HSE06 run on rhombohedral ordered Cd0.5Zn0.5CO3 (R-3) finished: calculated E_gap = 5.3 eV
DD-r2SCANH with spin-orbit coupling run on triclinic Sn3In4O12 (P-1) finished: calculated E_gap = 3.7 eV [measured: Sn3In4O12 (phase not stated): optical gap 3.5 eV (film, 1e+21 carriers per cm³, 298 K, rough value, sputtered at room temperature, degenerate n-type, optical transmission)]
DD-r2SCANH with spin-orbit coupling run on tetragonal CdAg2SiTe4 (I-4) finished: calculated E_gap = 1.4 eV
DD-r2SCANH with spin-orbit coupling run on orthorhombic SnIn2ZnO6 (Ibca) finished: calculated E_gap = 3.6 eV